Calculated properties

Calculations on YTiPtPd in F-43m (in the unit cell of YScPtPd) with vdW-DF2 yield a calculated VBM–CBM gap of 0.00 eV.
Calculations on WC-type TaAs with DFT-PBEsol yield a calculated VBM–CBM gap of 0.00 eV.
With hybrid DFT (HSE06), we obtain for Ba2YAu5S6 in C2/m (in the unit cell of Ba2YAg5S6) a calculated VBM–CBM gap of 1.44 eV.
With HSE06+D3(BJ), we obtain for GeSbS3 in R-3 (in the unit cell of GeSbSe3) a calculated VBM–CBM gap of 1.28 eV.